Computed values

formula; case; method; remark; 2D elastic constant C11 of one layer [N/m]; 2D elastic constant C12 of one layer [N/m]
an antiparallel bilayer of Bi2Te3 sliding from AbCaB CbAcB to AbCaB AcBaC stacking; sites lettered from the bottom, anions in capitals; DFT-LDA; not checked against measurements; 58.0; 15.7
bilayer of MoSiGeN4 (N-Si-N-Mo-N-Ge-N from the bottom) on MoSiGeN4 (N-Ge-N-Mo-N-Si-N from the bottom) sliding from AbBcBbA BcCaCcB to AbBcBbA CaAbAaC stacking; sites lettered from the bottom, anions in capitals; DFT-LDA; not checked against measurements; 512.5; 159.6
parallel-stacked WSi₂N₄ bilayer on the sliding path from AbBcBbA BcCaCcB to AbBcBbA CaAbAaC stacking; at -2% biaxial strain, sites lettered from the bottom, anions in capitals; DFT-LDA; not checked against measurements; 650.1; 208.8